First-principles data

formula & system & functional & remark & result \\
\hline
bare β-Si$_{3}$N$_{4}$ (10-10) surface & surface Si atom (bonded to 3 N, and to Cl of the adsorbate; 0.4 Å above the adsorbate-free surface's top heavy atom; Si-N 1.68 to 1.76 Å, Si-adsorbate Cl 2.05 Å) beside reacted SiCl4 (split into Cl2Si (on N) and 2 × Cl (on Si)), surface concentration Γ = 0.76 nm⁻² & HSE06 ΔSCF on r2SCAN+rVV10 geometries & its lab check passed, but had no case like this; other products may be lower & binding energy E$_{b}$ of the silicon 2p3/2 level with respect to the vacuum level of the surface without adsorbates (calibrated to one measured line) 108.37 eV; Si 2p3/2 binding energy shift relative to the substrate peak 0.94 eV \\
reaction Co(iPr-amd)2(g) → Co(s) + 2 CH3CN(g) + 5 C2H4(g) + 2 HCN(g) + 3 H2(g) & iPr-amd: N,N'-diisopropylacetamidinate & optB88-vdW//rev-vdW-DF2 & this method missed its lab check, putting depositions too far uphill & ZPE-uncorrected reaction energy (electronic energies only) 9.48 eV; reaction free energy ΔG(T = 200 °C, p$_{i}$ = 1 bar for each gas) -0.12 eV; reaction free energy ΔG(T = 300 °C, p$_{i}$ = 1 bar for each gas) -1.82 eV; reaction free energy ΔG(T = 400 °C, p$_{i}$ = 1 bar for each gas) -3.52 eV \\
reactant-side complex (gas-phase protolysis, PtClF(CO)$_{2}$ + HF → PtF$_{2}$(CO)$_{2}$ + HCl) & singlet spin state & r2SCAN-D4//ωB97X-D3(BJ) & not checked against measurements & enthalpy relative to the separated reactants at 298 K -42.0 kJ mol⁻¹ \\
AlN(10-10) slab whose top Al atoms each carry one NH$_{2}$ and whose top N atoms each carry one H & reaction N-H* + Ti(OiPr)4 → N-Ti(OiPr)3* + iPrOH (first ligand exchange), computational cell spanning 0.93 nm^2 & rev-vdW-DF2//r2SCAN+rVV10 & not checked against measurements & E(pre-reaction complex) − E(surface) − E(gas-phase reactant) -1.06 eV; reaction energy from separated reactants to separated products 0.12 eV; reaction energy from separated reactants to separated products at the most favorable site found -0.09 eV; E(adsorbed products before desorption) − E(separated reactants) -0.38 eV; E$_{des}$ of the gas-phase product 0.50 eV \\